Computed values

FeMn$_{3}$Ni$_{4}$ [I4/mmm]
functional: HSE06
calculated band-gap energy: 0.00 eV

cobaltite (AsCoS)
functional: MACE-MPA-0 (machine-learned potential)
E$_{f}$: -0.44 eV per atom

Ba$_{4}$Br$_{5}$Sb [C2/m]
functional: PET-MAD-S 1.6 (machine-learned potential)
arithmetic mean of the Voigt and Reuss shear moduli: 7.94 GPa
Young's modulus (Voigt–Reuss–Hill average): 21.17 GPa
Poisson's ratio ν$_{H}$ in the Hill approximation: 0.333
polycrystalline P-wave velocity: 2.684 km/s
polycrystalline transverse sound velocity: 1.345 km/s
elastic Debye temperature θ$_{D}$: 130.8 K

Ca$_{2}$Cu$_{4}$LaSi$_{4}$ [C2/m], Ag-for-Cu substitution (3-fold site), 1 in 12
functional: r2SCAN
unit cell dimension a: 5.911 Å
unit-cell edge length b: 23.60 Å
lattice constant c: 4.154 Å
average bond length at the dopant site (3 nearest neighbors): 2.491 Å
relative change in mean atomic volume: 1.197 %

CoSiSr [P4/nmm], neutral vacancy on the Sr sublattice, 24-atom cell
functional: r2SCAN
average DOS within approximately ±0.4 eV of the Fermi level: 0.579 states/eV per atom

La6Te3SeS2 [C2/m], (010) surface, 12.9 Å film
functional: EV93
electron work function: 2.14 eV

BBaSe$_{4}$Y [P2$_{1}$/m], I-for-Se substitution (site 1 of 3), 1 in 16
functional: r2SCAN
energy of substitution: 0.82 eV

Cd$_{2}$SSe [I4$_{1}$/amd], (110) slab, 7.8 Å film
functional: r²SCAN+SOC
calculated minimum direct energy gap: 0.557 eV

ScHfAu4, (010) film, about 9 Å thick ({100} on the underlying tetragonal axes)
functional: PBEsol
average DOS within approximately ±0.2 eV of the Fermi level: 0.549 states/eV per atom

Al$_{4}$CoPt$_{2}$ [P2/m]
functional: r2SCAN
V/N: 14.4 Å³ per atom

HfSSe$_{3}$Zr [Cm], freestanding sheet, 1 layer
functional: PET-OMat-S+D3(BJ) (machine-learned potential)
E$_{f}$: -1.32 eV per atom

CaCs$_{2}$F$_{4}$ [I4/mmm], (001) slab, 22.1 Å film
functional: HSEsol
conduction band minimum below the vacuum level: 0.43 eV

AlBiO4 [Cmmm]
functional: r2SCAN
arithmetic mean of the Voigt and Reuss shear moduli: 101.3 GPa
Young's modulus (Voigt–Reuss–Hill average): 259.1 GPa
Poisson's ratio ν$_{H}$ in the Hill approximation: 0.278
polycrystalline P-wave velocity: 6.666 km/s
polycrystalline transverse sound velocity: 3.696 km/s
elastic Debye temperature θ$_{D}$: 548.0 K

BiIn [P-6m2], (11-20) slab, 5.1 Å film
functional: PBEsol
surface formation energy: 0.41 J m-2

Cd$_{3}$Se$_{4}$Zn [P-43m], In-for-Zn substitution, 1 in 4
functional: r2SCAN
unit cell dimension a: 6.075 Å
average bond length at the dopant site (4 nearest neighbors): 2.667 Å
relative change in mean atomic volume: 2.646 %

Cd$_{4}$S$_{3}$Te [P-4m2], neutral vacancy on the Cd sublattice (next to 2 S and 2 Te), 32-atom cell, from the pure elements
functional: r2SCAN
remark: doubtful
formation enthalpy: 3.06 eV

L12 TaCo3 [Pm-3m], Zr substituting for Co, 1 in 24
functional: PBEsol
energy of substitution: 1.66 eV

O$_{7}$Sr$_{2}$Ta$_{2}$ [C2/m], (110) slab, 16.7 Å film
functional: HSE12s+SOC
conduction band minimum below the vacuum level: 1.64 eV

O$_{12}$V$_{5}$ [P1], neutral vacancy on the vanadium sublattice (site 4 of 5), 34-atom cell
functional: r2SCAN
remark: doubtful: the cell, or its vacuum, may be too small for this result
net magnetic moment of the simulation cell (spin only): 3 μB
largest on-site spin moment: 1.814 μB

Ta4Nb [I4/m], (001) surface, 9.8 Å film
functional: r2SCAN
electron work function: 3.68 eV

MgNi2H3 [Cmce], (110) surface, 8.0 Å film
functional: PBEsol
calculated band-gap energy: 0.00 eV

OsP$_{4}$Ru [P2/m], (110) slab, 5.0 Å film
functional: PBEsol
conduction band minimum below the vacuum level: 4.63 eV

Al$_{2}$Sc$_{3}$Zn [P4/mmm], (110) slab, 9.3 Å film
functional: HSE06
average DOS within approximately ±0.2 eV of the Fermi level: 0.468 states/eV per atom

Cu2HgSiS3Se [Cm]
functional: PET-OMat-S (machine-learned potential)
V/N: 20.5 Å³ per atom